Computed values

amorphous InGaZnO4 (cooled at 270 K/ps), 96 O atoms, defect-free, quenched sample 5; LAK on r²SCAN geometries (remark: such values missed their lab check; a learned potential made the glass); mean abs(C_Q) of O-17 over all sites 3.34 MHz; mean absolute ¹⁷O C_Q of the 51 OM3 sites (M = metal) 4.34 MHz; mean absolute ¹⁷O C_Q of the 44 OM4 sites (M = metal) 2.16 MHz